First-principles data

| compound | symmetry | case | theory | remark | result | measured |
|---|---|---|---|---|---|---|
| LaIn2Sn | P4/mmm, #123 | - | PET-MAD-S 1.6 (machine-learned potential) | - | elastic constant C44 27.62 GPa; Poisson's ratio (Hill average) 0.249; longitudinal speed of sound in a polycrystal 3.171 km/s; transverse speed of sound in a polycrystal 1.833 km/s; elastic Debye temperature 202.8 K | - |
| GaAl3O6 | R32 | - | r²SCAN | doubtful: it includes the strain energy of another functional's geometry | energy relative to the R3 order 7.735 meV/atom | - |
| ZrTaPtZn | P4mm, #99 | - | LAK | - | calculated band gap 0.00 eV | - |
| HfO2 | Pca2_1, #29 | - | HSE06@PBE | - | calculated band gap 6.23 eV | HfO2 (phase not stated): band gap = 5.6 eV |
| BAlN2 | P3m1, #156 | - | GW (G0W0 from PBE) | - | calculated band gap 5.55 eV | - |
| GeSi3 | P3m1, #156 | - | LDA | - | calculated smallest direct gap 0.514 eV | - |
| SnGeSb4Te8 | Cm, #8 | biaxially strained by +1.2% in the (001) plane | GGA-PBEsol | - | volume 32.7 Å³ per atom | - |
| BeMgO2 | P3m1, #156 | - | GGA-PBE | - | calculated smallest direct gap 4.508 eV | - |
| SnGeSi2O8 | P321, #150 | P321 ordering, 100% unlike pairs | GGA-PBEsol | - | formation energy -2.18 eV per atom | - |
| BaNiS2 | P4/nmm, #129 | - | WC | - | calculated band gap 0.00 eV | - |
| InScO3 | P6_3/mmc, #194 | biaxially strained by -1% in the (0001) plane | GGA-PBEsol | - | volume 12.5 Å³ per atom | - |
| NbW2MoS8 | P3m1, #156 | biaxially strained by +0.8% in the (0001) plane | PBE+D3(BJ) | - | lattice constant a 3.213 Å; lattice constant c 23.98 Å; density 6.298 g/cm³; mean distance to the nearest neighbour 2.424 Å; shortest distance from S to its first shell of neighbours 2.412 Å; longest distance from S to its first shell of neighbours 2.446 Å | - |
| WMoN2 | P-6m2 | P-6m2 order with 62% unlike pairs | PET-OMAD-S (machine-learned potential) | - | energy relative to the P-6m2 order with 25% unlike pairs 4.036 meV/atom | - |
| InBi | P63/mmc | - | r²SCAN | doubtful: it includes the strain energy of another functional's geometry | energy relative to the P4/nmm structure 56.28 meV/atom | - |
| zinc-blende GaN | F-43m | +1.6% biaxial strain in the (001) plane | HSE06@PBE | - | calculated smallest direct gap 2.811 eV | unstrained GaN (zincblende, F-43m): band gap = 3.3 eV (0 K, direct) |
| VTaO4 | Cmmm, #65 | at a pressure of 5 GPa | GGA-PBEsol | - | lattice constant a 6.514 Å; lattice constant b 6.603 Å; lattice constant c 2.977 Å; density 7.676 g/cm³; mean distance to the nearest neighbour 1.971 Å; shortest distance from Ta to its first shell of neighbours 1.973 Å | - |
| TiSiO4 | F-43m | - | SCAN | - | formation energy -3.16 eV per atom | - |
| CdSn5O6 | Cm | - | MACE-MPA-0+D3(BJ) (machine-learned potential) | without LO-TO splitting | highest zone-center phonon frequency 455 cm⁻¹ | - |
| CoPd | P-3m1, #164 | - | PET-OMat-S (machine-learned potential) | - | volume 13.3 Å³ per atom | - |
| Sr2TiZrS6 | P4/mmm, #123 | - | GGA-PBEsol | - | formation energy -1.64 eV per atom | - |
| Sn2GeC | P-4m2, #115 | biaxially strained by -2% in the (001) plane | PET-OMat-S (machine-learned potential) | - | energy relative to the unstrained cell 4.716 meV/atom; mean in-plane stress, positive in tension -1.774 GPa | - |
| GaAlN2 | Cm, #8 | biaxially strained by -1.2% in the (100) plane | HSE06@PBE | - | calculated smallest direct gap 4.222 eV | - |
| PtNi3GeSi3 | Pm, #6 | uniaxially strained by +1.5% along [100] | LDA | - | density of states within about 0.2 eV of the Fermi level 0.285 states/eV per atom; uniaxial stress, positive in tension 3.100 GPa | - |
| InGaAsSb | Pmm2, #25 | - | GGA-PBEsol | without LO-TO splitting | highest zone-center phonon frequency 223 cm⁻¹ | - |